Nb3CrMn2 (P4/mmm); r²SCAN; interband imaginary permittivity ε″ at 3 eV 28; interband imaginary permittivity ε″ at 5 eV 18